When a single oxygen vacancy with 2 extra Cl near the amorphous SiO2/amorphous InGaZnO4 heterointerface (model 2) (0.5 Å deep in a-InGaZnO4, measured from interface 1) is calculated with HSE06 hybrid DFT (remark: one site in one model; shallow levels aren't counted; includes a wider rearrangement of the stack), the charge state stable throughout the band gap of amorphous InGaZnO4 is 0.00 e.
When an N atom (in C4H14N3Zr; bonded to 2 C and Zr; one of 2 alike) of the adsorbed product of the step N-Zr(NMe2)3* + NH3 → N-Zr(NH2)(NMe2)2* + HNMe2 (earlier: Zr(NMe2)4 binds at N-H and loses NMe2 as HNMe2) on β-Si3N4(0001) surface with 6.0 NH2 and 6.0 NH groups per nm² (θ = 0.67 nm⁻²) is calculated with r2SCAN on r2SCAN+rVV10 geometries (remark: the product may have lower forms), the Bader atomic charge q(N) in the electronic ground state is -1.26 e, the q_Bader(N) with the core hole (hole charge included) is -1.19 e, the Bader electron gain ΔN of the adsorbate in response to core ionization (overestimates the transferred charge) is 0.17 and the initial-state ΔBE(N 1s) range across like atoms (max − min) is 0.31 eV.
When Si-O bond breaking by F⁻(aq) in SiO2 modeled as a Si(OH)3-OSi(OH)F2 cluster (extra explicit waters: 3, etchant: 1 M, mechanism: associative) is calculated with PBE0-D3(BJ)/SMD//B3LYP-D4 (remark: this method missed its lab check; the change with temperature is unreliable), the decadic logarithm of the Eyring–Polanyi rate per bond in s⁻¹ at 80 °C with etchant at 1 mol dm⁻³ is 6.2.
When the P_{i} defect in tantalum metal [Im-3m] is calculated with PBEsol + defect scattering theory, the residual resistivity per atomic percent in the dilute limit is 8.10 μΩ cm per at.%.
When an isolated pair of neutral Fe and Kr atoms (lowest electronic state found, relative to the separate atoms) is calculated with scalar-relativistic MP2 (remark: not checked against measurements), the pair interaction energy at an interatomic distance of 0.8 Å is 300.1 eV, the pair interaction energy at an interatomic distance of 0.9 Å is 177.9 eV, the pair interaction energy at an interatomic distance of 1 Å is 109.9 eV, the pair interaction energy at an interatomic distance of 1.1 Å is 70.69 eV, the pair interaction energy at an interatomic distance of 1.2 Å is 45.67 eV and the pair interaction energy at an interatomic distance of 1.3 Å is 29.76 eV.
We ran r2SCAN meta-GGA on α-V3S (r2SCAN-relaxed structure) and found that its mean Fermi velocity vF is 1.64 ×10⁵ m/s.
We ran a collision-limit estimate on r2SCAN-D4//PBE0-D3(BJ) on the gas-phase reaction BH3 → BH2 + H (remark: not checked against measurements) and found that its log10(k∞,max/s⁻¹) at 200 °C is -29.5, its log10(k∞,max/s⁻¹) at 300 °C is -21.4 and its log10(k∞,max/s⁻¹) at 400 °C is -15.7.
When the mean line of the regular In atoms inside the amorphous In2O3 in a stack of amorphous HfO2 film on amorphous In2O3 is calculated with PBEsol on HSE06 geometries (remark: one small model of the interface), the site-to-site standard deviation of the initial-state In 3d binding energy shift is 0.19 eV.
We ran rev-vdW-DF2 on the NiSi(010) slab with one Cu atom substituted at the Si site 5.0 Å below its Ni/Si-terminated surface (indices refer to a cell with b < a < c) (remark: this method missed its lab check on pure metals) and found that its substitutional energy of Cu at the Si site (μ_Cu and μ_Si from the pure solids) is 1.25 eV.
When AlN in the zinc blende structure with zinc occupying 6.25% of the cation sites and compensating vacancies at 2.08% of the nitrogen sites (fully relaxed Al45Zn3N47 supercell, one special quasi-random structure) is calculated with r2SCAN+rVV10, the mean Bader net atomic charge on aluminum is 2.49 e, the mean Bader net atomic charge on zinc is 1.00 e and the mean Bader net atomic charge on nitrogen is -2.45 e.
When a single Sb adatom on W(110) (unreacted with the surface) is calculated with RPBE (remark: the same calculation in r2SCAN+rVV10 missed its lab check), the energy released on adsorbing a free atom from vacuum (positive if exothermic) is 4.17 eV.
We ran rev-vdW-DF2 on the conversion of Al(CH3)* + H* to Al* + CH4* over the molybdenum (321) surface (remark: this method missed its lab check; a lower path, on which other bonds change too, may exist) and found that its Ea relative to separately adsorbed reactants is 1.84 eV.
When In-doped 3C-SiC (F-43m, 7.6×10²⁰ cm⁻³, 1.56% of C sites substituted) (neutral dopants arranged periodically, fixed undoped r2SCAN cell, without spin-orbit interaction) is calculated with TASK on r2SCAN geometries (remark: not checked against measurements; one dopant per cell can't show mixed charge states), the host-band free-carrier density normalised to the dopant density is 0.00.
When Cu-doped Σ11 (113)[1-10] symmetric tilt grain boundary in fcc Ir (segregation site: most compressed Ir, boundary area per solute atom = 0.86 nm²) is calculated with r2SCAN meta-GGA (remark: this method missed its lab check), the impurity segregation energy with respect to the substitutional position in bulk Ir (negative = attractive) is -0.08 eV.
When a 6-atom Mo cluster on Ti(0001) (lowest form found, unreacted with the surface) is calculated with RPBE (remark: the same calculation in r2SCAN+rVV10 missed its lab check; rests on an intact structure that is metastable against reacting with the surface; the slab's magnetism may be an artefact), the cluster binding energy per atom vs. separated adatoms on the surface (positive = bound) is 0.69 eV, the energy cost of splitting off one atom as an isolated adatom is 0.89 eV, the excess energy per atom relative to the bulk metal is 0.77 eV, the cluster binding energy per atom with respect to atoms in vacuum (> 0 if bound) is 4.88 eV, the energy required to break up into separate 4- and 2-atom clusters on the surface is 0.88 eV and the energy required to break up into separate 3- and 3-atom clusters on the surface is 1.12 eV.
When an inhibitor layer of butylphosphonic acid (bound by BuPO3H2 → PC4H10O3* + ½ H2) on bare (100) face of TiN (in-plane cell area 1.78 nm²) is calculated with r2SCAN+rVV10 (remark: this method missed its lab check on layers' densities and losses; its electronic state is in doubt), the full-layer coverage, until sites run out or further molecules gain over 2.0 eV less than the first is 5.6 molecules per nm².